{"compound": "tetragonal Y2Rh2In", "space_group": "P4/mbm, tetragonal", "method": "PBE", "E_f [eV atom⁻¹]": -0.75}